Computed values

Formula; Case; Functional; Remark; ¹⁷O QCC (C_Q) [MHz]
amorphous phase of InGaZnO4 (3 K/ps quench); "O atom (bonded to 3 Ga; 3.20 Å from the defect) at an O vacancy (charge +2; the missing O was bonded to 2 In, 1 Ga and 1 Zn; nearest metals In at 2.4 Å, In at 2.5 Å, Zn at 2.5 Å, Ga at 2.9 Å and Ga at 3.4 Å)"; LAK on r2SCAN geometries; "such values missed their lab check; a learned potential made the glass"; 5.68